DFT results

When the ordered ZrSb0.5P0.5(10-10) surface in P63/mmc, hexagonal (terminated by Sb (out of Zr2Sb), with 2 Zr (out of Zr2Sb) and 2 P beneath) is calculated with DFT-r2SCAN, the WF is 4.2 eV.
We ran r2SCAN+rVV10 on the Te8V5(001) surface in C2/m, monoclinic (Te-terminated, with 2 Te beneath) and found that its WF is 5.3 eV.
Measurements on NW (phase not stated) find a work function of 5 eV (capacitor top electrode material). We ran DFT-r2SCAN on the delta-NW(10-11) surface in P-6m2, hexagonal (N-terminated, with W beneath) and found that its WF is 4.4 eV.
When the SeZr2(110) surface in Pnnm, orthorhombic (Se-terminated, with Zr, SeZr2 (out of Zr2Se2) and Zr beneath) is calculated with DFT-r2SCAN, the WF is 3.7 eV.
We ran DFT-r2SCAN on the GaIr2Sc(111) surface in P4/mmm, tetragonal (GaIr2Sc-terminated, with GaIr2Sc beneath) and found that its WF is 4.6 eV.
When the OPb3Zr5(11-22) surface in P63/mcm, hexagonal (Zr2Pb-terminated, with 2 Pb beneath) is calculated with DFT-r2SCAN, the WF is 3.7 eV.
When the Pd4S(100) surface in P-421c, tetragonal (terminated by a half-occupied layer of S, with Pd beneath) is calculated with DFT-r2SCAN, the WF is 5.1 eV.
When the LaRhSn(0001) surface in P-62m, hexagonal (Rh2Sn3-terminated, with La3Rh beneath) is calculated with DFT-r2SCAN, the WF is 4.8 eV.
When the Ge2Ir2Ta(010) surface in Pnnm, orthorhombic (Ge-terminated, with Ir beneath) is calculated with DFT-r2SCAN, the WF is 4.8 eV.
When the In2S2Te(001) surface in I41md, tetragonal (terminated by a half-occupied layer of In, with Te beneath) is calculated with r2SCAN+rVV10, the WF is 5.3 eV.
We ran DFT-r2SCAN on the Nb2O12P3(001) surface in C2/c, monoclinic (NbO2-terminated, with O beneath) and found that its WF is 6.0 eV.
We ran DFT-r2SCAN on the CrSi2V5(100) surface in P-4m2, tetragonal (terminated by a half-occupied layer of V, with V2Si beneath) and found that its WF is 4.0 eV.
When the GaNiZr(10-10) surface in P-62m, hexagonal (Ga-terminated, with Ni beneath) is calculated with DFT-r2SCAN, the WF is 4.7 eV.
When the Ta6Zn7(10-11) surface in R-3m, rhombohedral (Ta-terminated, with 2 Zn beneath) is calculated with DFT-r2SCAN, the WF is 4.3 eV.
We ran DFT-r2SCAN on the Ca2MnPt3(01-12) surface in R-3m, rhombohedral (MnPt-terminated, with Ca beneath) and found that its WF is 3.8 eV.
When the β-NV2(0001) surface in P-31m, trigonal (terminated by 3 V, with 2 N beneath) is calculated with DFT-r2SCAN, the WF is 4.8 eV.
We ran DFT-r2SCAN on the Bi2IrO6(100) surface in Pc, monoclinic (terminated by a half-occupied layer of O, with O and Ir beneath) and found that its WF is 6.6 eV.
We ran DFT-r2SCAN on the Ba2In4IrNi(001) surface in Amm2, orthorhombic (Ba-terminated, with 2 In beneath) and found that its WF is 2.0 eV.
When the BaGe3Pt(001) surface in I4mm, tetragonal (terminated by a half-occupied layer of Ba, with Ge beneath) is calculated with DFT-r2SCAN, the WF is 2.2 eV.
We ran DFT-r2SCAN on the AuYb(001) surface in Pnma, orthorhombic (AuYb-terminated, with AuYb beneath) and found that its WF is 3.0 eV.
When the AuSn(110) surface in P21/m, monoclinic (AuSn-terminated, with AuSn beneath) is calculated with DFT-r2SCAN, the WF is 4.4 eV.
We ran DFT-r2SCAN on the La5NiPb3(10-10) surface in P63/mcm, hexagonal (Pb-terminated, with La beneath) and found that its WF is 3.8 eV.
We ran DFT-r2SCAN on the Al3Fe(101) surface in P42/mnm, tetragonal (Fe-terminated, with Al beneath) and found that its WF is 4.7 eV.
We ran DFT-r2SCAN on the PdPrSn(0001) surface in P-62m, hexagonal (Pd2Sn3-terminated, with Pr3Pd beneath) and found that its WF is 4.6 eV.
We ran DFT-r2SCAN on the (111) surface of thiospinel CuTi2S4 in Fd-3m (ending in Cu over 4 S) and found that its WF is 5.5 eV.
When the Co2Y6Zn(101) surface in Immm, orthorhombic (terminated by a half-occupied layer of Zn, with YCo beneath) is calculated with DFT-r2SCAN, the WF is 3.4 eV.
We ran r2SCAN+rVV10 on the CdCu2GeSe2Te2(11-1) surface in C2, monoclinic (CdTeSe-terminated, with Ge beneath) and found that its WF is 5.3 eV.
We ran DFT-r2SCAN on the N4Y3Zr(010) surface in Cmmm, orthorhombic (N-terminated, with 2 Y beneath) and found that its WF is 1.4 eV.
We ran r2SCAN+rVV10 on the Ba3MnS6Y(10-11) surface in R-3c, rhombohedral (Ba-terminated, with S beneath) and found that its WF is 4.0 eV.
We ran DFT-r2SCAN on the B2Nb2Ru(100) surface in P4/mnc, tetragonal (Nb-terminated, with Nb and 2 B beneath) and found that its WF is 4.0 eV.
When the Cu2GeSiSr(101) surface in I4mm, tetragonal (terminated by a half-occupied layer of Sr, with Cu and Ge beneath) is calculated with DFT-r2SCAN, the WF is 2.4 eV.
When the AgAu4Ba2Sb3(100) surface in P-4m2, tetragonal (BaAgAu2Sb-terminated, with BaAu2Sb2 beneath) is calculated with r2SCAN+rVV10, the WF is 3.7 eV.